[GFN1-xTB (tight binding)] C7Si in P3m1: average volume per atom = 6.8 Å3/atom